Computed values

compound	symmetry	system	theory	remark	defect formation enthalpy ΔH_f [eV]
Bi2FeAlO6	R-3	neutral Fe-on-Bi antisite, 40-atom cell, from the pure elements	PBEsol	not the ground state	1.48
YPd₆Al	P4/mmm	neutral H interstitial, 32-atom cell, chemical potentials of the pure elements	optB88-vdW	doubtful: it includes the strain energy of another functional's geometry	-0.17
KNaHgTe₂	I-4m2	neutral Te-on-Hg antisite defect, 25-atom cell, chemical potentials of the pure elements	r2SCAN+D4	-	0.98
HfAuZn4	P6/mmm	neutral Au-on-Hf antisite, 36-atom cell, from the pure elements	SevenNet-l3i5 (machine-learned potential)	-	1.15
MoFePt₁₄	P4/mmm	neutral Mo-on-Pt antisite defect (site 3 of 5), 32-atom cell, chemical potentials of the pure elements	PET-OMat-S (machine-learned potential)	-	-1.01
NaAg2BiBr6	R3	neutral H interstitial, 30-atom cell, from the pure elements	PBEsol	-	1.50
YWN₃	Cmcm	neutral vacancy on the W sublattice, 30-atom cell, chemical potentials of the pure elements	r2SCAN	-	12.63
In3SbSe2	I4/mmm	neutral In-on-Sb antisite, 30-atom cell, from the pure elements	AM05	doubtful: it includes the strain energy of another functional's geometry	0.42